First-principles data

| crystal | symmetry | case | functional | remark | result |
|---|---|---|---|---|---|
| Be$_{3}$MgSeTe$_{3}$ | R3m | [0001] axis strained by -2.4%, remaining dimensions unchanged | PET-OMat-S (machine-learned potential) | - | energy relative to the unstrained structure 5.363 meV/atom; uniaxial tensile stress (negative in compression) -2.997 GPa |
| SrMgAg$_{2}$Si$_{2}$ | P-3m1 | - | HSEsol | - | elastic stiffness constant C$_{33}$ 91.73 GPa; elastic stiffness constant C$_{44}$ 30.02 GPa; Voigt-Reuss-Hill Poisson ratio ν$_{VRH}$ 0.271; v$_{L}$ (polycrystal) 4.757 km s⁻¹; isotropic aggregate V$_{S}$ 2.667 km s⁻¹; elastic-constant Debye temperature T$_{D}$ 324.3 K |
| LiZn$_{2}$GaPb | I-4m2 | - | DFT-r2SCAN | - | volume per atom 21.2 Å^3/atom |
| Cs$_{2}$PbBr$_{4}$ | C2/m | -1% (010) biaxial strain | DFT-PBEsol | without LO-TO splitting | top zone-centre optical mode 127 cm^-1 |